Formula, Theory, Formation energy from the elements [eV atom⁻¹]
wurtzite-stannite ZnCu₂GeSe₄, PET-OMAD-S (machine-learned potential), -0.34
L21-AlNi₂Ti, DFT (PBEsol), -0.64